We ran HSE06 on Y3ScO6 (#148) and found that its computed minimum direct energy gap is 6.26 eV.
We ran HSE06 on alpha-NaAlH4 and found that its computed minimum direct energy gap is 5.93 eV.
When Li4OCl2 (I4/mmm) is calculated with HSE06, the computed minimum direct energy gap is 7.09 eV.
We ran HSE06 on Tl3UF7 (Cm) and found that its computed minimum direct energy gap is 3.32 eV and its computed SOC-corrected band gap is 3.07 eV.